Calculated properties

H⁻ formation from gaseous AlH(SH) by electron-induced ion-pair dissociation, leaving Al(SH)⁺ / PBE0-D3(BJ)//ωB97X-D3(BJ) (remark: not checked against measurements) / thermochemical threshold energy at 0 K 9.68 eV
NaCl (sodium chloride) [Fm-3m], cleavage on the (110) plane, with a stepped cut in a cell of 5.60 × 7.92 Å / HSE06 on r2SCAN geometries (remark: not checked against measurements) / relaxed work of separation (both faces together, for the lowest structure found in r2SCAN) 0.510 J/m²
the gas-phase dissociation GaMe(SMe) → Ga(SMe) + CH3 / PBE0-D3(BJ)//ωB97X-D3(BJ) (remark: not checked against measurements) / bond dissociation energy at 0 K 1.24 eV
gas-phase dissociative electron attachment e⁻ + CHF=CF → CHF + CF⁻, parent molecule: 1,2-difluorovinyl radical / CCSD(T)//ωB97X-D3(BJ) (remark: not checked against measurements) / thermochemical threshold energy at 0 K 3.93 eV
Lu3Cu4Si4 (lutetium copper silicide) [Immm], r2SCAN structure, axes a < b < c / GGA-PBEsol / ballistic conductance per area (across the (001) plane) 0.198 ×10¹⁵ S/m² / ballistic conductance per area (across the (100) plane) 0.335 ×10¹⁵ S/m² / ballistic conductance per area (across the (010) plane) 0.248 ×10¹⁵ S/m² / ballistic conductance per area (across the (110) plane) 0.331 ×10¹⁵ S/m² / ballistic conductance per area (across the (101) plane) 0.327 ×10¹⁵ S/m² / ballistic conductance per area (across the (011) plane) 0.251 ×10¹⁵ S/m²
CaSi (calcium silicide) [Cmcm], missing Si atom / RPBE + dilute-defect thermodynamics (remark: the same calculation in r2SCAN missed its lab check on diffusion in compounds) / effective (Arrhenius) formation energy at 300 °C (stoichiometric crystal) 1.23 eV / effective (Arrhenius) formation energy at 300 °C (0.2 at.% excess Ca) 0.00 eV / effective (Arrhenius) formation energy at 300 °C (0.2 at.% excess Si) 2.22 eV
an isolated pair of neutral Mn and Lu atoms, lowest electronic state found, relative to the separate atoms / scalar-relativistic Hartree-Fock (remark: not checked against measurements) / interaction energy (0.7 Å apart) 648.4 eV / interaction energy (0.8 Å apart) 365.1 eV / interaction energy (0.9 Å apart) 212.3 eV / interaction energy (1 Å apart) 129.2 eV / interaction energy (1.1 Å apart) 82.09 eV / interaction energy (1.2 Å apart) 54.26 eV
bare (111) face of platinum, reaction HfCl4 → HfCl3* + Cl* at a full inhibitor layer of acetic acid (bound by AcOH → C2H3O2* + ½ H2; 7.2 per nm²), 1.67 nm² cell / optB88-vdW//r2SCAN+rVV10 (remark: not checked against measurements; includes a rearrangement of the surface; the inhibitors move aside, over an unknown barrier) / reaction energy (from the separated reactants to the adsorbed products) -1.69 eV